DFT results

With GGA-PBEsol, we obtain for a (100)-oriented slab of Au4InPd (≈9-Å-thick layer with the outermost Au substituted by Ni, indices in the ordered crystal's lattice basis) a magnetic moment of 0.02 μB per atom.
With r²SCAN, we obtain for F6KRh (space group R-3m) a magnetic moment of 0.25 μB per atom.
Calculations on MoRuV(100) surface (space group P4/nmm) (slab thickness = 4.5 Å) with BEEF-vdW yield a magnetic moment of 0.34 μB per atom.
Calculations on Al3Fe4Mn(110) surface (space group P4/mmm) (slab thickness = 4.0 Å) with HSE yield a magnetic moment of 1.89 μB per atom.
With HSE, we obtain for Fe4Si2Zr(001) surface (space group P42/mnm) (slab thickness = 5.5 Å) a magnetic moment of 1.63 μB per atom.
Calculations on Ni3PtRh4 (space group Pmm2) with r2SCAN+rVV10 yield a magnetic moment of 0.66 μB per atom.
With GGA-PBEsol, we obtain for the (10-10) surface of MnPdS2 (space group R-3m) (4.5 Å film) a magnetic moment of 0.48 μB per atom.
With r²SCAN, we obtain for TaCo5 (space group Cmmm) a magnetic moment of 1.08 μB per atom.
With HSE, we obtain for Co2GeMn2Si(11-20) surface (space group P-6m2) (slab thickness = 6.0 Å) a magnetic moment of 1.77 μB per atom.
With HISS, we obtain for Co2Cu2Ni (space group I4mm) (remark: doubtful: the cells may be in different spin or electronic states, so their differences needn't come from the stated change) a magnetic moment of 0.91 μB per atom.
With r2SCAN+rVV10, we obtain for Fe2Ni5(001) surface (space group C2/c) (slab thickness = 12.7 Å) a magnetic moment of 1.40 μB per atom.
With PBEsol+SOC, we obtain for NdCo2B2 (space group I4/mmm) a magnetic moment of 0.62 μB per atom. Measurements on NdCo2B2 (I4/mmm) find a saturation moment per atom of 0.252 μB.
With GGA-PBEsol, we obtain for CoNi2Ru(10-10) surface (space group R-3m) (slab thickness = 6.6 Å) a magnetic moment of 0.73 μB per atom.
With BEEF-vdW, we obtain for Ba2CaFeO6(110) surface (space group Fm-3m) (slab thickness = 11.5 Å) a magnetic moment of 0.40 μB per atom.
With TM, we obtain for O3VZn (space group Cmcm) a magnetic moment of 0.20 μB per atom.
Calculations on FeGaInSe4 (space group I-4) with GGA-PBEsol yield a magnetic moment of 0.57 μB per atom.